{"compound": "isolated Cr atom on defective free-standing ML 1T-HfS2 (one V_S, upper S sublayer)", "method": "RPBE on r2SCAN+rVV10 geometries", "remark": "the same calculation in r2SCAN+rVV10 missed its lab check", "E_sheet + E_free atom − E_sheet+atom at the most stable site [eV]": 1.98, "transition-state energy for penetration relative to the free atom [eV]": 0.21, "lowest-energy-site energy with respect to an adatom on the pristine monolayer [eV]": 0.10, "energy change from an adatom on the pristine sheet to the transition state for crossing the sheet [eV]": 2.28}
{"compound": "free-standing ZrO2 slab (parent phase: monoclinic P21/c, orientation: (111), cation layers: 2)", "system": "with 4 H2O taken up on each face per 49 Å² cell", "method": "r2SCAN+rVV10", "remark": "not checked against measurements", "expansion (+) or contraction (−) of the 1–2 cation layer spacing relative to bulk (numbering starts at the outermost layer, both faces averaged) [%]": 0.4}
{"compound": "HCOOH* → CHOH* + O* on Mo(110) precovered with 10.7 F/nm²", "system": "1.12 nm² cell", "method": "rev-vdW-DF2", "remark": "this method missed its lab check on clean surfaces' barriers; the layer rearranges into a higher form than its reference, and a lower one may exist; the layer has a lower arrangement that the search missed; the barrier may be far too high, as the top wasn't joined to the reactant; no saddle, as the path falls straight to the products", "peak energy of the proposed reaction pathway with respect to the adsorbed reactant [eV]": 0.44, "energy of the highest point on the proposed reaction path with respect to the isolated adsorbed products [eV]": 1.53}
{"compound": "Σ21 (4-21)[11-2] symmetric tilt grain boundary in bcc Ta", "method": "DFT-r2SCAN", "remark": "not checked against measurements", "ideal fracture energy referenced to plain, relaxed crystal surfaces [J/m^2]": 4.24, "bulk work of separation W_sep for the same planes as the GB [J/m^2]": 5.72}
{"compound": "fluorinated wurtzite ZnO(10-10) with 11.9 F/nm²", "system": "reaction Zn(CH3)* + F* + Al(CH3)3(g) → Zn(CH3)2* + AlF(CH3)2(g) at a top Zn atom (originally bonded to 4 F and 1 O), 1.34 nm² cell", "method": "r2SCAN+rVV10", "remark": "not checked against measurements; a state may be metastable; the surface is metastable, as it has a lower form", "energy of reaction for ligand uptake [eV]": -0.22}
{"compound": "Cs + Pb system (two neutral atoms in free space)", "system": "lowest electronic state found, classical scattering by the repulsive part of the potential, by centre-of-mass energy", "method": "scalar-relativistic LDA", "remark": "not checked against measurements", "momentum-transfer cross section at 100 eV [Å²]": 6.45, "momentum-transfer cross section at 300 eV [Å²]": 4.12, "momentum-transfer cross section at 1000 eV [Å²]": 2.38, "momentum-transfer cross section at 3000 eV [Å²]": 1.32}
{"compound": "PSG with a cation fraction P/(P + Si) of 1/9 (model Si32P4O74)", "system": "reaction P-O + H2O → P-OH + H-O of one molecule with one P-O bond, at one 1.57 Å bond picked as typical, with the attacked P bonded to 4 O, and the leaving O to 1 P and 1 Si at an angle of 132° to the bond", "method": "PBE0-D3(BJ) on r2SCAN+rVV10 geometries", "remark": "the glass is a bond-switching model", "theoretical E_LUMO − E_HOMO at Γ for the starting cell without the molecule [eV]": 7.93, "theoretical zone-centre energy gap of the cell before the neighbouring molecule reacts [eV]": 7.32, "theoretical supercell band gap at Γ in the product state [eV]": 7.94}
{"compound": "amorphous indium gallium zinc oxide with an atomic ratio of In:Ga:Zn = 2:2:1", "system": "Zn atom (bonded to 4 O at 1.95 to 2.05 Å), defect-free, quenched sample 8", "method": "r2SCAN with semicore states", "remark": "such values missed their lab check; a learned potential made the glass", "QCC C_Q for Zn-67 [MHz]": -12.6}
{"compound": "α-cristobalite SiO2(101) with 4.9 Q3 silanols (single Si-OH) per nm²", "system": "reaction O-SiMe2(NMe2)* + H2O → O-SiMe(NMe2)(OH)* + CH4 (co-reactant's ligand exchange; following O-H* + SiMe2(NMe2)2 → O-SiMe2(NMe2)* + HNMe2; the grafted Si is bonded to one O of the surface), 1.63 nm² cell", "method": "r2SCAN+rVV10", "remark": "not checked against measurements", "ΔE_ads before reaction (negative if bound) [eV]": -0.76, "reaction energy from separated reactants to separated products [eV]": -1.10, "E_rxn at the most stable site found (separated products vs. separated reactants) [eV]": -1.41, "product-complex energy relative to the separated reactants (products adsorbed, not yet desorbed) [eV]": -1.26, "E_des of the gaseous product [eV]": 0.17}
{"compound": "Nb_ads on Si-terminated C40-NbSi2(10-10)", "system": "top atoms shifted to the lowest form found in the cut's own cell", "method": "RPBE", "remark": "not checked against measurements; its lowest form is Nb on Si's site plus Si adatom", "effective formation energy (stoichiometric bulk reference, 300 °C) [eV]": 1.34}
{"compound": "gaseous AlMe3(OMe2)", "system": "name: (dimethyl ether)trimethylaluminium", "method": "ωB97M-V without VV10//ωB97X-D3(BJ)", "permanent dipole moment [D]": 4.60}
{"compound": "bimolecular gas-phase abstraction step SiH3 + TiBr4 → SiH3Br + TiBr3", "method": "PBE0-D3(BJ)//ωB97X-D3(BJ)", "remark": "the same calculation in ωB97M-V missed its lab check on transition metals' reaction enthalpies", "reaction enthalpy ΔHr (298 K) [kJ/mol]": -80.3}
{"compound": "a 2-atom Pt cluster on bare ZrN(100)", "system": "lowest flat-lying form", "method": "r2SCAN+rVV10", "shortest intracluster Pt–Pt distance [Å]": 2.58, "shortest bond length to surface Zr [Å]": 2.70, "net Bader charge of the cluster [e]": -1.65, "net Hirshfeld spin moment of the cluster [Bohr magnetons]": 0.8, "energy to detach the cluster from the support with its shape held frozen (positive if bound) [eV]": 7.75}
{"compound": "3-cation-layer unsupported (110) slab of polar Pmn2_1 HfO2", "system": "indexed on a 3.4 × 5.1 × 3.8 Å cell, bare", "method": "r2SCAN+rVV10", "remark": "not checked against measurements", "tensile (+) or compressive (−) surface stress along the cell's 7.23 Å axis [N/m]": 5.03, "surface stress f⊥ (perpendicular to the 7.23 Å cell edge, positive for tension) [N/m]": 4.32, "magnitude of the shear component of the surface stress along the 7.23 Å axis [N/m]": 0.68}
{"compound": "amorphous InGaZnO4 quenched at 3 K/ps", "system": "O atom (neighbours In at 2.19 Å (which has 4 O), In at 2.20 Å (5 O), In at 2.22 Å (5 O), In at 2.30 Å (6 O); 2.65 Å from the defect) at an O vacancy holding one H (charge +1; as H on metal; the missing O was bonded to 2 In and 1 Zn; nearest metals Zn at 1.8 Å, In at 2.1 Å, In at 2.1 Å, Ga at 3.3 Å and Zn at 3.5 Å)", "method": "r2SCAN ΔSCF", "remark": "not checked against measurements; a learned potential made the glass; without the cell's charged background, about 0.2 eV higher per unit of positive charge", "EB(O 1s) − ⟨EB(O 1s, defect-free film)⟩ [eV]": 0.09}
{"compound": "Ga2O3 in the amorphous phase", "system": "O atom (bonded to 3 Ga; to 4 Ga without the defect; 1.92 Å from the defect) at an O vacancy (charge 0; the missing O was bonded to 3 Ga; nearest metals Ga at 1.2 Å, Ga at 1.9 Å, Ga at 2.5 Å, Ga at 3.3 Å and Ga at 3.4 Å)", "method": "HSE06 on r2SCAN geometries", "remark": "such values missed their lab check; a learned potential made the glass; includes a lasting rearrangement of the glass", "¹⁷O quadrupole coupling constant (C_Q) [MHz]": 5.54}